Calculated properties

formula, space group, method, remark, computed energy band gap [eV]
C12H7N2O7Pr, Cc, r²SCAN+rVV10, 4f levels left out, 2.3
HgMnSe2, R-3m, r²SCAN+rVV10, -, 0.0
Sr₃SnSe₄, Pmm2, HSE06, -, 1.1
CsMoF₇, Pa3̄, HSE06, -, 5.4
Na4P2S6, C2/m, GW (G0W0@r²SCAN), -, 4.9
Sn5As4S, I4/mmm, HSE06, -, 0.0
Ra₂ZnAs₂, Ibam, HSE06, -, 1.2
BaTmAuTe₃, Cmcm, HSE06, 4f levels left out, 1.2
Sr₁₂Ti₈O₂₇, P1̄, HSE06, -, 0.7
RbNaFe₂Br₈, C2/m, r²SCAN+U+rVV10, -, 2.2
K₂CePuO₄, P2/m, HSE06, -, 2.4
CuSF, P1̄, HSE06, -, 0.7
SmIr₂Ge₂, P4/nmm, r2SCAN, 4f levels left out, 0.0
Rb₃Bi₂Cl₆F₃, P3̄m1, HSE06, -, 4.2
Cs₂AgBiI₆ double perovskite, -, HSE06, -, 1.4
Ca₄VF₁₀, C2/m, HSE06, -, 3.8
RbK₂NpCl₆, P2₁/c, r²SCAN+U, -, 2.9
Bi2HgF12, P-1, r²SCAN+rVV10, -, 2.3
RbPbYTe₃, P2₁/m, r²SCAN+rVV10, -, 1.1
Li2Mg2RhPdZn2, P-4m2, r2SCAN, -, 0.0
Cs₂PbCrCl₆, I4/m, HSE06, -, 2.6
HfRh₄Zn₂Si, P4/mmm, HSE06, -, 0.0
Y₆AgS₄, Cmcm, HSE06, -, 0.0
YIrC, P4₂/mmc, r2SCAN, -, 0.0